Crystal & Space group & Case & Functional & Remark & Result \\
\hline
tetragonal Ti2TaNbAl11Hg & P4/mmm & - & HISS+SOC & - & density of states within about 0.4 eV of the Fermi level 0.306 states/eV per atom \\
rhombohedral Sc2PbZrO6 & R3 & neutral vacancy on the zirconium sublattice, supercell size: 70 atoms, reference: pure elements & SevenNet-l3i5 (machine-learned potential) & doubtful & formation energy 10.4 eV \\
cubic RhPtGe & F-43m & neutral rhodium-on-germanium antisite defect, supercell size: 24 atoms, reference: pure elements & LDA & doubtful: it includes the strain energy of another functional's geometry & formation energy 3.6 eV \\
BaZrO3 & R-3c & (10-10) surface, 3.4 Å film & HSEsol & - & ionization potential 6.5 eV \\